With DFT-HSE06, we obtain for La<sub>3</sub>LuSc<sub>2</sub>O<sub>9</sub> (#156) (-3% biaxial strain in the (0001) plane) a volume per atom of 14 Å3/atom. With MACE-MPA-0 (machine-learned potential), we obtain for Ga<sub>2</sub>AlB<sub>2</sub>As<sub>5</sub> (#8) (+0.5% biaxial strain in the (010) plane) a volume per atom of 20 Å3/atom. Calculations on BeHg<sub>3</sub>Te<sub>4</sub> (#121) with SevenNet-0 (machine-learned potential) yield a volume per atom of 33 Å3/atom. With DFT (LDA), we obtain for PbIn2O4 (R-3m) a volume per atom of 16 Å3/atom.